Simulation summary

| Crystal | Case | Theory | Remark | Result |
|---|---|---|---|---|
| amorphous InZnO_x (In/Zn = 1/5) | O atom (bonded to 4 Zn; 3.52 Å from the defect) at an O vacancy (charge +2; the missing O was bonded to 4 Zn; nearest metals Zn at 2.0 Å, Zn at 2.4 Å, Zn at 2.4 Å, Zn at 2.5 Å and Zn at 3.2 Å) | HSE06 on r2SCAN geometries | such values missed their lab check; a learned potential made the glass; includes a lasting rearrangement of the glass | C_Q (e²qQ/h) of ¹⁷O -2.50 MHz |
| InGaZnO4 with an amorphous structure | O atom (bonded to 1 In, 1 Ga and 2 Zn; 3.28 Å from the defect) at interstitial H (charge +1; as a hydroxyl; nearest metals Zn at 2.5 Å, Ga at 2.5 Å, In at 2.6 Å, In at 3.4 Å and In at 3.4 Å) | HSE06 on r2SCAN geometries | such values missed their lab check; a learned potential made the glass | C_Q (e²qQ/h) of ¹⁷O 3.66 MHz |
| non-crystalline In–Ga–Zn oxide with [In]:[Ga]:[Zn] = 1:1:4 | O atom (bonded to 1 Ga and 2 Zn; to 1 In, 1 Ga and 2 Zn without the defect; 2.67 Å from the defect) at an O vacancy holding one H (charge +1; as H on metal; the missing O was bonded to 1 In, 1 Ga and 1 Zn; nearest metals In at 1.8 Å, Zn at 2.5 Å, Ga at 2.6 Å, In at 3.2 Å and Zn at 3.4 Å) | LAK on r2SCAN geometries | such values missed their lab check; a learned potential made the glass | C_Q (e²qQ/h) of ¹⁷O 4.77 MHz |
| amorphous In-Ga-Zn oxide (In:Ga:Zn = 10:1:1) | O atom (bonded to 3 In and 1 Ga; 3.48 Å from the defect) at interstitial H (charge -1; as H on metal; nearest metals In at 1.8 Å, In at 2.7 Å, In at 2.7 Å, In at 3.1 Å and In at 3.1 Å) | r2SCAN | such values missed their lab check; a learned potential made the glass; usually not the lowest form at this charge | C_Q (e²qQ/h) of ¹⁷O 1.27 MHz; asymmetry ηQ of the quadrupole coupling tensor 0.86 |
| non-crystalline In–Ga–Zn oxide with [In]:[Ga]:[Zn] = 2:3:1 | O atom (bonded to 1 In and 2 Ga; 2.75 Å from the defect) at interstitial H (charge -1; as a hydroxyl; nearest metals Ga at 2.5 Å, Ga at 2.6 Å, Ga at 2.6 Å, In at 2.9 Å and In at 2.9 Å) | HSE06 on r2SCAN geometries | such values missed their lab check; a learned potential made the glass; it may ionize in a larger cell; metals trap two of the electrons, and in HSE06 such forms are almost never as stable as charge +1 | C_Q (e²qQ/h) of ¹⁷O 5.25 MHz |
| amorphous InZnO_x (In/Zn = 5/1) | O atom (bonded to 3 In and 1 Zn; to 2 In and 2 Zn without the defect; 2.86 Å from the defect) at an O vacancy holding one H (charge +1; as H on metal; the missing O was bonded to 4 In and 1 Zn; nearest metals Zn at 1.9 Å, In at 2.4 Å, In at 2.6 Å, In at 2.8 Å and In at 2.8 Å) | LAK on r2SCAN geometries | such values missed their lab check; a learned potential made the glass | C_Q (e²qQ/h) of ¹⁷O -2.14 MHz |
| amorphous InZnO_x (In/Zn = 1/2) | O atom (bonded to 3 In and 1 Zn; 2.93 Å from the defect) at an O vacancy (charge 0; the missing O was bonded to 2 In and 3 Zn; nearest metals Zn at 2.0 Å, In at 2.0 Å, Zn at 2.1 Å, In at 2.2 Å and Zn at 2.5 Å) | LAK on r2SCAN geometries | such values missed their lab check; a learned potential made the glass; it may ionize in a larger cell | C_Q (e²qQ/h) of ¹⁷O -2.14 MHz |
| amorphous In-Ga-Zn oxide (In:Ga:Zn = 2:1:2) | O atom (bonded to 2 In, 1 Ga and 1 Zn at 1.87 to 2.22 Å), defect-free, quenched sample 2 | LAK on r2SCAN geometries | such values missed their lab check; a learned potential made the glass | C_Q (e²qQ/h) of ¹⁷O -1.85 MHz |
| non-crystalline In–Ga–Zn oxide with [In]:[Ga]:[Zn] = 2:2:1 | O atom (bonded to 1 In, 1 Ga and 1 Zn at 1.81 to 2.04 Å), quenched sample no. 5, free of defects | HSE06 on r2SCAN geometries | such values missed their lab check; a learned potential made the glass | C_Q (e²qQ/h) of ¹⁷O 6.51 MHz |
| non-crystalline In–Ga–Zn oxide with [In]:[Ga]:[Zn] = 1:4:1 | O atom (bonded to 1 In, 2 Ga and 1 Zn; 2.47 Å from the defect) at an O vacancy (charge +2; the missing O was bonded to 3 Ga; nearest metals Ga at 1.8 Å, Ga at 2.1 Å, Ga at 2.3 Å, In at 2.8 Å and Ga at 3.3 Å) | r2SCAN | such values missed their lab check; a learned potential made the glass; includes a lasting rearrangement of the glass | C_Q (e²qQ/h) of ¹⁷O 3.70 MHz; asymmetry ηQ of the quadrupole coupling tensor 0.84 |
| non-crystalline In–Ga–Zn oxide with [In]:[Ga]:[Zn] = 3:1:2 | O atom (bonded to 3 In and 1 Zn at 2.10 to 2.19 Å), quenched sample no. 3, free of defects | r2SCAN | such values missed their lab check; a learned potential made the glass | C_Q (e²qQ/h) of ¹⁷O -1.21 MHz; asymmetry ηQ of the quadrupole coupling tensor 0.76 |
| amorphous In-Ga-Zn oxide (In:Ga:Zn = 1:3:2) | O atom (bonded to 2 Ga and 2 Zn at 1.89 to 2.19 Å), defect-free, quenched sample 2 | HSE06 on r2SCAN geometries | such values missed their lab check; a learned potential made the glass; the sign means little, as η is near 1 | C_Q (e²qQ/h) of ¹⁷O 2.98 MHz |
| amorphous In-Ga-Zn oxide (In:Ga:Zn = 5:1:3) | O atom (bonded to 1 In, 1 Ga and 1 Zn; to 1 In, 1 Ga and 2 Zn without the defect; 2.49 Å from the defect) at interstitial H (charge +1; as a hydroxyl; nearest metals Ga at 2.4 Å, Zn at 2.5 Å, Zn at 2.6 Å, Zn at 3.1 Å and Ga at 3.2 Å) | r2SCAN | such values missed their lab check; a learned potential made the glass; includes a lasting rearrangement of the glass | C_Q (e²qQ/h) of ¹⁷O -4.92 MHz; asymmetry ηQ of the quadrupole coupling tensor 0.81 |
| non-crystalline In–Ga–Zn oxide with [In]:[Ga]:[Zn] = 4:2:3 | O atom (bonded to 3 In and 1 Zn; 3.10 Å from the defect) at an O vacancy holding one H (charge -1; as H on metal; the missing O was bonded to 1 In, 1 Ga and 2 Zn; nearest metals Zn at 1.6 Å, In at 2.0 Å, In at 2.2 Å, Zn at 2.3 Å and Ga at 3.0 Å) | LAK on r2SCAN geometries | such values missed their lab check; a learned potential made the glass; it may ionize in a larger cell; metals trap two of the electrons, and in HSE06 such forms are almost never as stable as charge +1 | C_Q (e²qQ/h) of ¹⁷O 2.59 MHz |
| non-crystalline In–Ga–Zn oxide with [In]:[Ga]:[Zn] = 1:1:2 | O atom (bonded to 2 Ga and 1 Zn; 4.00 Å from the defect) at an O vacancy (charge +2; the missing O was bonded to 2 In and 2 Zn; nearest metals Zn at 1.7 Å, In at 2.6 Å, Ga at 3.0 Å, Zn at 3.1 Å and Zn at 3.2 Å) | LAK on r2SCAN geometries | such values missed their lab check; a learned potential made the glass; includes a lasting rearrangement of the glass | C_Q (e²qQ/h) of ¹⁷O 5.23 MHz |
| amorphous In-Ga-Zn oxide (In:Ga:Zn = 3:1:1) | O atom (bonded to 1 In, 1 Ga and 1 Zn at 1.88 to 2.06 Å), defect-free, quenched sample 1 | r2SCAN | such values missed their lab check; a learned potential made the glass | C_Q (e²qQ/h) of ¹⁷O 3.02 MHz; asymmetry ηQ of the quadrupole coupling tensor 0.86 |